Computed values

Q: What does r²SCAN + Boltzmann transport with a constant relaxation time give for BiLa2N (P4/nmm, tetragonal) (crystal structure from r2SCAN) (remark: this method missed its lab check on Hall coefficients for a constant mean free path; without dispersion, so weakly bound layers or chains may lie too far apart; its Fermi surface is small, so slight doping could change this greatly; it has a gap, or nearly one, in some functional, so may be no metal)?
A: The ordinary weak-field Hall coefficient at 295 K (negative if electron-like) (field along a) is 132 ×10⁻¹⁰ m³/C, the ordinary weak-field Hall coefficient at 295 K (negative if electron-like) (field along c) is -982 ×10⁻¹⁰ m³/C and the ordinary weak-field Hall coefficient at 295 K (negative if electron-like) (averaged over directions) is -239 ×10⁻¹⁰ m³/C.

Task: estimate the B3LYP-D4/C-PCM result for the second transition state of Si-O bond rupture in the wet etching of SiO2 by aqueous HF2⁻ (cluster model Si(OH)3-OSi(OH)3) (no further explicit waters, etchant at 1 mol/L, associative path; at this point: Si-O breaks and H transfer).
Answer: Si-O distance (bond to the leaving group) 2.175 Å and magnitude of the imaginary frequency 152 cm-1

Task: estimate the HSE06 on r²SCAN+rVV10 geometries result for wurtzite AlN alloyed with Sc at 50% of cation sites, with Sc filling contiguous (0001) planes in turn (stress-free conditions, Al24Sc24N48 computational cell, 48 formula units reversing polarization by the lowest-barrier unconstrained path located) (remark: not checked against measurements; the path passes a structure below both polar states; its saddle is one of uniform reversal).
Answer: switching barrier 36.8 meV per formula unit

Q: What does ωB97M-V/SMD//B3LYP-D4 give for the second transition state in the aqueous cleavage of the Si-C bond of Si(OH)3-CH3 (a cluster model of a low-k organosilicate) by HF with H3O⁺ (3 further explicit waters, etchant at 1 mol/L, its parts already together, associative path; at this point: Si-C breaks and 2 H transfers)?
A: The Si-C Wiberg bond order (bond to the leaving group) is 0.45, the intrinsic atomic orbital charge on the central Si is 1.89 e and the intrinsic atomic orbital charge on the leaving C is -0.90 e.

Q: What does rev-vdW-DF2 give for CH2C(ads) → CHC(ads) + H(ads) on the Pt(111) surface (remark: not checked against measurements)?
A: The reaction energy (each species adsorbed separately) is 0.87 eV.

Task: estimate the r2SCAN meta-GGA result for an H atom (of a hydroxyl; nearest O at 0.984 and 2.06 Å; its O has Ga at 1.96 Å (which has 4 O), Zn at 2.04 Å (5 O), In at 2.52 Å (6 O)) at interstitial H (charge +1; as a hydroxyl; nearest metals Ga at 2.4 Å, Zn at 2.5 Å, In at 2.9 Å, Zn at 2.9 Å and Zn at 3.0 Å) in low-density a-InGaZnO4 model with ρ = 5.24 g·cm⁻³ (remark: such values missed their lab check, which had only other elements; a learned potential made the glass; includes a lasting rearrangement of the glass).
Answer: quadrupole coupling C_Q of ²H 0.239 MHz and field-gradient asymmetry η 0.04

Task: estimate the DD-PBE0 on HSE06 geometries result for Cr on In's site in bixbyite In2O3 (Ia-3) (charge +1, spin 1, on the In site with 6 O at a mean 2.19 Å, about C2 symmetry, nucleus: Cr with 6 O at 1.90 to 2.12 Å, part of the defect and with the most spin) (remark: transition-metal guests' couplings missed their lab check; the orbital term is left out, and may be large).
Answer: isotropic ⁵³Cr hyperfine coupling a 27.8 MHz and axial ⁵³Cr hyperfine coupling b (A∥ = a + 2b) -7.15 MHz

Task: estimate the r²SCAN on r²SCAN+rVV10 geometries result for a surface Ti atom (bonded to 2 O and 3 N, and to O of the adsorbate; 1.1 Å below the adsorbate-free surface's top heavy atom; one of 2 alike) beside adsorbed atomic O on O-terminated TiN(111) (1 ML of O on the sites of the next N layer, with H on one third of the O atoms) (adsorbed at an areal density of 1.08/nm²) (remark: an idealized termination; a bond of the surface opens).
Answer: Bader charge of Ti (ground state) 1.99 e and Bader charge of Ti (with the core hole, counting its charge) 1.61 e

Task: estimate the HSE06 ΔSCF on r²SCAN+rVV10 geometries result for an O atom (bonded to C and Hf, and to Al of the surface; O-C 1.42 Å, O-Hf 2.23 Å, O-surface Al 1.78 Å) of intact adsorbed Hf(OMe)4 on non-crystalline Al2O3 carrying 7.2 OH per nm² of surface (adsorbed at an areal density of 0.90/nm²) (remark: its lab check passed, but had no case like this; one small patch, and a learned potential made the glass; the surface is metastable, as it has a lower form; partly dissociated, with a bond stretched by over 18%; a bond of the surface opens).
Answer: core-level O 1s binding energy (from the vacuum level of the adsorbate-free surface, calibrated to one measured line) 537.10 eV and core-level O 1s binding-energy shift (relative to the substrate's own line) 1.11 eV

Task: estimate the B2GP-PLYP-D3(BJ)//ωB97X-D3(BJ) result for the gas-phase ion-pair formation e⁻ + HfCpMe3 → HfMe3⁺ + Cp⁻ + e⁻ (remark: not checked against measurements).
Answer: thermochemical threshold energy at 0 K 9.23 eV

Task: estimate the vdW-DF2 result for TMA/TaC(100) (clean surface) (undissociated, 0.78 molecules/nm²).
Answer: shortest bond from adsorbate Al to surface C 2.10 Å

Q: What does r²SCAN+rVV10 give for the reaction Si-N + H2 → Si-H + H-N of one molecule with one Si-N bond in amorphous Si2N2O (at one 1.88 Å bond picked for a low transition state and for a low product, with the attacked Si bonded to 4 N, and the leaving N to 3 Si at angles of 89° and 156° to the bond) (remark: barely checked against measurements; a learned potential made the glass; probably about 0.2 eV too low, to judge by coupled cluster on molecules)?
A: The transition-state energy (relative to the free gas and the empty glass) is 1.08 eV and the activation barrier (from the molecule's lowest state beside the bond) is 0.55 eV.

Task: estimate the r²SCAN with semicore states result for an O atom (bonded to 3 Ga and 1 Zn at 1.88 to 2.21 Å) in amorphous In-Ga-Zn oxide (In:Ga:Zn = 1:3:2) (defect-free, quenched sample 7) (remark: such values missed their lab check; a learned potential made the glass).
Answer: quadrupole coupling C_Q of ¹⁷O -2.43 MHz

Q: What does transition-state theory on r²SCAN+rVV10 (no better than guessing on published processes) give for the initial uptake of RuO4 after the inhibitor aniline (100 Pa; a full layer wherever it stays) on clean Ru(0001) surface versus an a-SiO2 surface with 4.1 OH groups per nm² (precursor partial pressure 10 Pa) (remark: this method missed its lab check on sticking probabilities; first steps on ideal surfaces, not a film's selectivity; one patch of a glass that a learned potential made; the limits are for a further step that takes 1 s or no time; the slab has a lower form; this approach missed its lab check on selectivity; uptake on Ru(0001) may be too high)?
A: The lower limit of log10 of the uptake rate on Ru(0001) over that on SiO2 (150 °C) is 11.3, the lower limit of log10 of the uptake rate on Ru(0001) over that on SiO2 (250 °C) is 10.0, the lower limit of log10 of the uptake rate on Ru(0001) over that on SiO2 (350 °C) is 9.1, the upper limit of log10 of the uptake rate on Ru(0001) over that on SiO2 (150 °C) is 23.4, the upper limit of log10 of the uptake rate on Ru(0001) over that on SiO2 (250 °C) is 22.0 and the upper limit of log10 of the uptake rate on Ru(0001) over that on SiO2 (350 °C) is 21.1.

Task: estimate the r²SCAN+rVV10//rev-vdW-DF2 result for Si2Cl6 adsorbed on the Co/Si-terminated CoSi2(110) surface (remark: the same calculation in rev-vdW-DF2 missed its lab check on binding energies).
Answer: harmonic free energy of adsorption at 10 Pa (200 °C) 0.64 eV, harmonic free energy of adsorption at 10 Pa (300 °C) 0.90 eV and harmonic free energy of adsorption at 10 Pa (400 °C) 1.15 eV

Q: What does RPBE//rev-vdW-DF2 give for the splitting of surface-bound C2H2 into 2 surface-bound CH fragments on iridium(111) with a pre-existing silicon coverage of 16.5 atoms per nm² (1.03 nm² surface supercell) (remark: the surface itself rearranges; the layer rearranges into a lower form than its reference; the layer has a lower arrangement that the search missed; the layer is metastable)?
A: The reverse activation barrier from the separately adsorbed products is 2.92 eV.

Task: estimate the a collision-limit estimate on PBE0-D3(BJ) result for the gas-phase reaction Zn(SiMe3)2 → Zn(SiMe3) + SiMe3 (remark: not checked against measurements).
Answer: log10 of an upper bound on the high-pressure rate constant in s⁻¹ (200 °C) -8.2, log10 of an upper bound on the high-pressure rate constant in s⁻¹ (300 °C) -3.4 and log10 of an upper bound on the high-pressure rate constant in s⁻¹ (400 °C) -0.1

Task: estimate the r²SCAN+rVV10 result for the reaction NH3(g) → NH2* + H* (dissociative adsorption; NH2 goes to the Ga atom and H to the N atom) at two bonded surface atoms (bare Ga and bare N) on bare GaN(10-10) surface (surface cell area 1.32 nm²) (remark: not checked against measurements; a state may be no true minimum).
Answer: reaction energy (from the separated reactants to the product) -1.98 eV

Task: estimate the r²SCAN+rVV10 result for HfO2 in the orthorhombic Pbcn structure with 12.5% In and 12.5% Ta substitution on the cation sublattice (unstressed, disorder represented by a single Hf24In4Ta4O64 quasirandom cell) (remark: not checked against measurements).
Answer: shortest edge of the pseudocubic cell 4.880 Å, middle edge of the pseudocubic cell 5.202 Å and longest edge of the pseudocubic cell 5.726 Å

Q: What does RPBE on rescaled r²SCAN geometries give for an isolated [100] wire in vacuum, 1.06 nm in diameter, of Si2W (I4/mmm, tetragonal) (modeled as a periodic W7Si14 cell of 21 atoms) (remark: not checked against measurements)?
A: The excess energy over the bulk crystal (0 K) is 0.731 eV/atom and the excess energy per nominal surface area (0 K) is 2.26 J/m².

Task: estimate the r2SCAN meta-GGA result for substitutional nitrogen on the oxygen site neighboring substitutional sulfur on the oxygen site (N_O–S_O) in quartz (O2Si) (P3221, trigonal) (charge 0, C1 symmetry, atom: the defect's N, with 2 Si as neighbours).
Answer: bond angle Si-N-Si 135 degrees

Q: What does r²SCAN+rVV10 on rescaled rev-vdW-DF2 geometries give for one Sb atom filling a monovacancy 1.2 Å beneath the Rh(110) surface (remark: the same calculation in rev-vdW-DF2 missed its lab check on pure metals)?
A: The substitution energy (Sb taken from gaseous SbH3 minus 3/2 H2, Rh returned to solid Rh) is -2.68 eV and the segregation energy (from the like site 5.2 Å deep, negative if this site is favored) is -0.80 eV.

Q: What does HSE06 on r²SCAN geometries give for an O atom (bonded to 2 In and 2 Zn at 2.01 to 2.13 Å) in amorphous InZnO_x (In/Zn = 1/2) (defect-free quenched configuration #1) (remark: such values missed their lab check; a learned potential made the glass)?
A: The quadrupole coupling C_Q of ¹⁷O is -3.65 MHz.

Task: estimate the scalar-relativistic PBE0 result for the isolated neutral K–Pt diatomic system (lowest state found, referenced to the free atoms) (remark: not checked against measurements; lacks spin-orbit coupling, which matters here).
Answer: interaction energy (1.6 Å apart) 7.519 eV, interaction energy (1.8 Å apart) 1.711 eV, interaction energy (2 Å apart) -0.495 eV and interaction energy (2.2 Å apart) -1.318 eV

Task: estimate the ωB97M-V//r²SCAN+rVV10 result for the etch reaction CoCl2(s) + pyridine(g) → CoCl2(py)(g) (py = pyridine) of CoCl2 (bulk) (R-3m) (remark: only r2SCAN+rVV10 has a lab check's verdict).
Answer: overall reaction energy per atom removed 1.03 eV

Q: What does r²SCAN+rVV10 on rescaled rev-vdW-DF2 geometries give for interstitially dissolved O in the subsurface region of Al3Sc(111) terminated by Al and Sc (most favorable subsurface site in the 2.15–4.3 Å depth range for the most weakly adsorbed atom at a coverage of 4.6 O atoms per nm² (4 per supercell), the rest left on the surface) (remark: the same calculation in rev-vdW-DF2 missed its lab check on pure metals)?
A: The energy relative to O on the surface is 1.61 eV.

Task: estimate the HSE06-D3(BJ) on r²SCAN+rVV10 geometries result for one CH4 molecule on suspended single-layer h-BN with a tetravacancy (one N plus its three neighbors) whose 6 edge atoms are substituted with O (at the maximum of the minimum-energy path through the sheet).
Answer: calculated gap between the filled and empty levels at Γ (in a periodic sheet of 68 atoms) 5.86 eV

Q: What does DFT-LDA give for AlN (wurtzite), In content 16.7% of cation sites (biaxially strained (+2%) (0001) film, single Al40In8N48 SQS, coherent polarization reversal through the layered hexagonal phase) (remark: the same calculation in r2SCAN+rVV10 missed its lab check; real films switch at far lower fields)?
A: The intrinsic coercive field from the path's steepest slope (forward) is 30.6 MV/cm and the intrinsic coercive field from the path's steepest slope (backward) is 30.4 MV/cm.

Q: What does HSE06 (partly with r²SCAN force constants) + T-matrix and Boltzmann transport give for lanthanum on a lattice site (La_C) in diamond (C) (N_defect = 1e20 cm^-3, charge state +1, free-carrier scattering omitted) (remark: the same calculation in r2SCAN missed its lab check on dopants that give free carriers; from a small supercell, whose images affect the defect strongly)?
A: The mean phonon-defect scattering rate from the force-constant change alone (4 THz) is 0.28 ns⁻¹, the mean phonon-defect scattering rate from the force-constant change alone (6 THz) is 1.5 ns⁻¹, the mean phonon-defect scattering rate from the force-constant change alone (8 THz) is 5.1 ns⁻¹, the mean phonon-defect scattering rate from the force-constant change alone (12 THz) is 40 ns⁻¹, the mean phonon-defect scattering rate from the force-constant change alone (16 THz) is 210 ns⁻¹ and the mean phonon-defect scattering rate from the force-constant change alone (24 THz) is 150 ns⁻¹.

Q: What does r²SCAN+rVV10 give for polar orthorhombic HfO2 whose cation sites are 3.12% La and 3.12% Sc, with 1.56% of the O sites vacant to compensate (stress-free boundary conditions, one quasirandom Hf30LaScO63 simulation cell, whole-cell polarization switching that swaps polar and spacer layers) (remark: not checked against measurements)?
A: The energy of the reversed state relative to the start, with the dopants left in place is 18.2 meV per formula unit and the spontaneous polarization (half the charge switched along c) is 48.9 μC/cm².

Task: estimate the scalar-relativistic r²SCAN result for an isolated pair of neutral K and Mn atoms (lowest electronic state found, positive if the Mn end is positive).
Answer: dipole moment (1.8 Å apart) -5.21 D, dipole moment (2 Å apart) -5.33 D, dipole moment (2.2 Å apart) -5.46 D, dipole moment (2.4 Å apart) -5.59 D, dipole moment (2.6 Å apart) -5.74 D and dipole moment (2.8 Å apart) -5.91 D

Q: What does PBE0-D3(BJ)/SMD//B3LYP-D4 give for the aq. reaction producing SiHF(GeH3)(SiH3) + GeH4 from HF + SiH(GeH3)2(SiH3) (in pure water, 1 M undissociated molecules, continuum solvation only) (remark: checked against only a few measurements; the continuum hydrates HF too weakly)?
A: The Gibbs energy of reaction at 25 °C is -60.2 kJ/mol.